DFT results

## α-Al2O3, Mg_Al–Y_Al, charge 0, spin 1/2, about C1 symmetry, nucleus: Al with 6 O at 1.85 to 1.96 Å, 1.96 Å from the atom with the most spin
HSE06 results
remark: the isotropic part lacks core polarization
smallest-magnitude principal value of the ²⁷Al hyperfine tensor: -8.63 MHz
intermediate-magnitude principal value of the ²⁷Al hyperfine tensor: -14.5 MHz
aluminum-27 A-tensor principal value with the largest magnitude: -14.7 MHz

## 4H-SiC, Be_Si–F_i, 4H polytype, charge 0, spin 1/2, on the hexagonal site of Si, about Cs symmetry, nucleus: C with 4 Si at 1.88 to 1.89 Å, 2.84 Å from the atom with the most spin
HSE06 results
smallest-magnitude principal value of the ¹³C hyperfine tensor: 16.9 MHz
¹³C hyperfine principal value A2 (intermediate in magnitude): 17.1 MHz
¹³C hyperfine tensor eigenvalue with the largest absolute value: 34.8 MHz
core spin-polarisation contribution to the ¹³C Fermi contact term: -6.05 MHz